Calculated properties

With DFT (r2SCAN), we obtain for IrMg8Ge2 (C2/m, #12) a permittivity at 633 nm (ε1) of 8.0 and a permittivity at 633 nm (ε2) of 31. Calculations on Ca2SiN2 (Cmce, #64) with DFT (r2SCAN) yield a permittivity at 633 nm (ε1) of 5.5 and a permittivity at 633 nm (ε2) of 0.90. Calculations on Pt6Cu2B (Fm-3m) with DFT (r2SCAN) yield a permittivity at 633 nm (ε1) of -14 and a permittivity at 633 nm (ε2) of 19. With DFT (r2SCAN), we obtain for RhB (Pnma, #62) a permittivity at 633 nm (ε1) of 9.5 and a permittivity at 633 nm (ε2) of 34. With r2SCAN+rVV10, we obtain for Bi2AgMgBa (I-4m2, #119) a permittivity at 633 nm (ε1) of 7.3 and a permittivity at 633 nm (ε2) of 9.8. Calculations on Ti2TaC2 (C2/c) with DFT (r2SCAN) yield a permittivity at 633 nm (ε1) of 3.9 and a permittivity at 633 nm (ε2) of 20. With DFT (r2SCAN), we obtain for Ga3NiSc2 (Cm, #8) a permittivity at 633 nm (ε1) of 2.4 and a permittivity at 633 nm (ε2) of 17. Calculations on Cd2Lu (P6/mmm, #191) with DFT (r2SCAN) yield a permittivity at 633 nm (ε1) of -8.4 and a permittivity at 633 nm (ε2) of 12.